First-principles data

With r2SCAN+rVV10, we obtain for Os_Mo point defect in suspended monolayer 2H-MoTe₂ (remark: a lower bound, as the guest's own compounds aren't counted; not checked against measurements) an E_f(q = 0), Mo-rich, μ_Os = μ(hcp Os) of 1.93 eV and an E_f(q = 0), Te-rich, μ_Os = μ(hcp Os) of 1.26 eV.

With rev-vdW-DF2, we obtain for substitutional O at the S site in a freestanding 2H-MoS₂ monolayer under a tensile biaxial strain of 2% (remark: a lower bound, as the guest's own compounds aren't counted; not checked against measurements) an energy of formation when neutral, molybdenum-rich, taking oxygen from O₂ gas of -2.44 eV and an energy of formation when neutral, sulfur-rich, taking oxygen from O₂ gas of -1.12 eV.

With r2SCAN+rVV10, we obtain for Se-site N in free-standing 1T-HfSe₂ single layer (remark: depends on the cell's size; a lower bound, as the guest's own compounds aren't counted; not checked against measurements) an energy of formation when neutral, hafnium-rich, taking nitrogen from N₂ gas of -1.66 eV and an energy of formation when neutral, selenium-rich, taking nitrogen from N₂ gas of 0.54 eV.

With r2SCAN+rVV10, we obtain for N on S's site beside a vacancy of S in the same plane in free-standing monolayer 2H-WS2 (remark: not checked against measurements) a formation energy for q = 0, chemical potentials from N₂ gas and α-S of 4.72 eV.